r2SCAN meta-GGA gives RhZr2 (P6_222) a vF of 1.57 10⁵ m/s.
r2SCAN meta-GGA predicts that CdPtTh (P-62m) has a vF of 4.48 10⁵ m/s.